| formula | symmetry | theory | heat of formation [eV atom⁻¹] |
|---|---|---|---|
| Cu2SiSe3 | P31 | HSE06 | -0.4 |
| Sc7Sb3Te6 | P-31m | r²SCAN+rVV10 | -1.3 |